Task: estimate the r²SCAN result for the boron interstitial (Bᵢ) in Pd₂Si (space group P-62m) (B at its preferred site, with 2 Si and 3 Pd in its coordination shell).
Answer: ħω_min of the three B normal modes (frozen host) 51 meV, ħω_2 of B in the frozen host (ω_1 ≤ ω_2 ≤ ω_3) 51 meV and energy of the highest of the three local vibrational modes of B in a frozen host lattice 66 meV

Task: estimate the r²SCAN result for B bound to the V vacancy in AlCV₂ (space group P6₃/mmc) (B at a site neighboring 3 C).
Answer: ħω_min of the three B normal modes (frozen host) 56 meV, ħω_2 of B in the frozen host (ω_1 ≤ ω_2 ≤ ω_3) 82 meV and energy of the highest of the three local vibrational modes of B in a frozen host lattice 82 meV